Computed values

C on Si's site near the interface of nitrided SiO2 on the polar faces of 4H-SiC, 0.7 Å into the 4H-SiC from interface 1, the Si face, (0001), of 4H-SiC against nitrided SiO2, at a site bonded to 3 C + 1 N; r²SCAN (remark: one site in one model; the same calculation in HSE06 missed its lab check); transition level above valence band of 4H-SiC (+1/0) 0.10 eV